{"compound": "a shorted capacitor of wurtzite ZnO (0001) between RhAl(110) electrodes", "system": "8 cation planes thick, CsCl-type RhAl strained to fit the film, abrupt single-domain model, at the interface that the polarization points away from", "method": "r2SCAN+rVV10", "remark": "not checked against measurements; the electrode is strained by up to 6.0%", "number of contacts per unit area between film Zn and electrode Rh atoms [per nm²]": 8.9, "shortest Zn(film)–Rh(electrode) distance [Å]": 2.93, "⟨d⟩ of Zn(film)–Rh(electrode) contacts [Å]": 3.05}